Simulation summary

[r2SCAN] Hf6NiSb2 (P-62m): intraband plasma frequency Ωp = 3.3 eV, rms Fermi velocity = 0.39 ×10⁶ m/s, electron–phonon coupling-weighted log-average phonon energy ħω_log = 13 meV, root-mean-square phonon energy ħω_2 weighted by electron–phonon coupling = 15 meV, electron-phonon coupling constant λ times mean square phonon energy = 81 meV², energy below which phonons contribute 50% of the EPC constant λ = 12 meV
[r2SCAN] AgSe2 (Pnnm): intraband plasma frequency Ωp = 4.6 eV, rms Fermi velocity = 0.65 ×10⁶ m/s, electron–phonon coupling-weighted log-average phonon energy ħω_log = 8.8 meV, root-mean-square phonon energy ħω_2 weighted by electron–phonon coupling = 12 meV, electron-phonon coupling constant λ times mean square phonon energy = 73 meV², energy below which phonons contribute 50% of the EPC constant λ = 8.4 meV
[r2SCAN] YbCdPb (P-62m): intraband plasma frequency Ωp = 1.7 eV, rms Fermi velocity = 0.29 ×10⁶ m/s, electron–phonon coupling-weighted log-average phonon energy ħω_log = 6.3 meV, root-mean-square phonon energy ħω_2 weighted by electron–phonon coupling = 8.3 meV, electron-phonon coupling constant λ times mean square phonon energy = 17 meV², energy below which phonons contribute 50% of the EPC constant λ = 6.9 meV
[r2SCAN] CaPd5Si2 (Immm): intraband plasma frequency Ωp = 4.4 eV, rms Fermi velocity = 0.59 ×10⁶ m/s, density of states at the Fermi level for both spins = 0.36 per eV per atom, EPC constant λ = 0.33, transport e-ph coupling strength (λtr) = 0.30, phonon energy at 50% of the integrated transport EPC strength λtr = 12 meV
[r2SCAN] Hf2TiN (Immm): intraband plasma frequency Ωp = 3.7 eV, rms Fermi velocity = 0.43 ×10⁶ m/s, density of states at the Fermi level for both spins = 0.45 per eV per atom, EPC constant λ = 0.32, transport e-ph coupling strength (λtr) = 0.36, phonon energy at 50% of the integrated transport EPC strength λtr = 16 meV
[r2SCAN] B2 ScAg (Pm-3m): intraband plasma frequency Ωp = 5.4 eV, rms Fermi velocity = 0.57 ×10⁶ m/s, density of states at the Fermi level for both spins = 0.68 per eV per atom, EPC constant λ = 0.40, transport e-ph coupling strength (λtr) = 0.51, phonon energy at 50% of the integrated transport EPC strength λtr = 7.2 meV
[r2SCAN] Sc4SbTe3 (I4/mmm): plasma energy ħω_p along a = 4.6 eV, ħω_p,c = 2.6 eV
[PBEsol with spin–orbit coupling] La3Sn7 (Cmmm): intraband plasma frequency Ωp = 3.6 eV, rms Fermi velocity = 0.46 ×10⁶ m/s, density of states at the Fermi level for both spins = 0.63 per eV per atom, EPC constant λ = 0.63, transport e-ph coupling strength (λtr) = 0.65, phonon energy at 50% of the integrated transport EPC strength λtr = 9.3 meV
[r2SCAN] ScHfB4 (P6/mmm): plasma energy ħω_p along a = 5.5 eV, ħω_p,c = 5.4 eV
[r2SCAN] Mg4AuIn2 (I4/mmm): intraband plasma frequency Ωp = 6.9 eV, rms Fermi velocity = 1.17 ×10⁶ m/s, density of states at the Fermi level for both spins = 0.30 per eV per atom, EPC constant λ = 0.34, transport e-ph coupling strength (λtr) = 0.32, phonon energy at 50% of the integrated transport EPC strength λtr = 10 meV
[PBEsol with spin–orbit coupling] Ta4Nb4Ru (I4/mmm): intraband plasma frequency Ωp = 5.6 eV, rms Fermi velocity = 0.46 ×10⁶ m/s, electron–phonon coupling-weighted log-average phonon energy ħω_log = 16 meV, root-mean-square phonon energy ħω_2 weighted by electron–phonon coupling = 19 meV, electron-phonon coupling constant λ times mean square phonon energy = 220 meV², energy below which phonons contribute 50% of the EPC constant λ = 18 meV
[r2SCAN] HfCuSn (P63mc): intraband plasma frequency Ωp = 3.2 eV, rms Fermi velocity = 0.49 ×10⁶ m/s, electron–phonon coupling-weighted log-average phonon energy ħω_log = 12 meV, root-mean-square phonon energy ħω_2 weighted by electron–phonon coupling = 14 meV, electron-phonon coupling constant λ times mean square phonon energy = 56 meV², energy below which phonons contribute 50% of the EPC constant λ = 12 meV